Simulation summary

With BEEF-vdW, we obtain for AlC2V4Zn (P-6m2) a mean density of states in a window of roughly ±0.2 eV centred on EF of 0.615 states/eV per atom.
With r2SCAN meta-GGA, we obtain for CoPd6Sb (P4/mmm) an a-axis length of 3.952 Å, a length of lattice vector c of 7.796 Å, a volumetric mass density of 11.17 g/cc, an average nearest-neighbor distance of 2.732 Å and an average bond length from Pd to its 12 closest atoms of 2.782 Å.